Simulation summary

compound, space group, case, theory, result, observed
LaAs, P63/mmc, started as wurtzite, MACE-MPA-0 (machine-learned potential), shear modulus (Hill average) 17.32 GPa; Young's modulus (Hill average) 47.16 GPa; energy relative to the rocksalt structure 212.5 meV/atom, -
NaYGe2O6, #123, -, SevenNet-l3i5 (machine-learned potential), shear modulus (Hill average) 101.3 GPa; Young's modulus (Hill average) 254.8 GPa; elastic constant C11 296.2 GPa; elastic constant C12 101.6 GPa; elastic constant C13 123.7 GPa; elastic constant C33 290.1 GPa, -
Hg4CdSeTe4, #160, -, PET-OMAD-S (machine-learned potential), shear modulus (Hill average) 11.90 GPa; Young's modulus (Hill average) 32.62 GPa; elastic constant C11 62.72 GPa; elastic constant C12 33.93 GPa; elastic constant C13 29.35 GPa; elastic constant C33 67.32 GPa, -
Lu2Si3O9, #193, -, MACE-MPA-0 (machine-learned potential), shear modulus (Hill average) 49.95 GPa; Young's modulus (Hill average) 133.6 GPa; Poisson's ratio (Hill average) 0.337; longitudinal speed of sound in a polycrystal 6.221 km/s; transverse speed of sound in a polycrystal 3.083 km/s; elastic Debye temperature 437.6 K, -
MnPtAgAl, #216, -, MACE-MPA-0 (machine-learned potential), shear modulus (Hill average) 25.94 GPa; Young's modulus (Hill average) 73.53 GPa; elastic constant C11 153.0 GPa; elastic constant C12 146.5 GPa; elastic constant C44 71.52 GPa; Poisson's ratio (Hill average) 0.417, -
2H-SiC, P63mc, started as wurtzite, PET-OMat-S (machine-learned potential), shear modulus (Hill average) 186.4 GPa; Young's modulus (Hill average) 431.0 GPa; energy relative to the Imm2 structure -335.8 meV/atom, "SiC (phase not stated): shear modulus 179 GPa (298 K), Young's modulus 450 GPa (bulk form)"
ilmenite-type MgGeO3, R-3, -, DFT (PBE), shear modulus (Hill average) 92.20 GPa; Young's modulus (Hill average) 232.9 GPa; elastic constant C11 333.9 GPa; elastic constant C12 127.5 GPa; elastic constant C13 73.14 GPa, -
IrCo3Si4, R3, -, MACE-MPA-0 (machine-learned potential), shear modulus (Hill average) 115.4 GPa; Young's modulus (Hill average) 300.2 GPa; elastic constant C11 396.9 GPa; elastic constant C12 165.8 GPa; elastic constant C13 176.6 GPa; elastic constant C33 435.9 GPa, -
ordered Ta0.5Nb0.5C, #187, -, MACE-MPA-0 (machine-learned potential), shear modulus (Hill average) 77.40 GPa; Young's modulus (Hill average) 212.9 GPa; elastic constant C11 392.4 GPa; elastic constant C12 328.2 GPa; elastic constant C13 146.2 GPa; elastic constant C33 537.0 GPa, -
ordered HgS0.2Te0.8, #160, -, MACE-MPA-0 (machine-learned potential), shear modulus (Hill average) 13.88 GPa; Young's modulus (Hill average) 36.99 GPa; elastic constant C11 59.31 GPa; elastic constant C12 28.13 GPa; elastic constant C13 22.49 GPa; elastic constant C33 67.00 GPa, -
ordered In0.5Al0.5P, #115, -, GFN1-xTB (tight binding), shear modulus (Hill average) 28.78 GPa; Young's modulus (Hill average) 75.88 GPa; elastic constant C11 116.1 GPa; elastic constant C12 39.90 GPa; elastic constant C13 56.08 GPa; elastic constant C33 90.25 GPa, -
ordered AlP0.5As0.5, #160, -, PET-OMat-S+D3(BJ) (machine-learned potential), shear modulus (Hill average) 42.48 GPa; Young's modulus (Hill average) 108.5 GPa; elastic constant C11 146.6 GPa; elastic constant C12 53.76 GPa; elastic constant C13 43.88 GPa; elastic constant C33 155.6 GPa, -